Calculated properties

Compound & Space group & Method & Lowest optical phonon frequency at Γ (imaginary shown as negative) [cm^-1] \\
\hline
rhombohedral Eu$_3$Sn$_2$Se$_2$Te$_3$ & R3m, No. 160 & DFT-PBEsol & 34.83 \\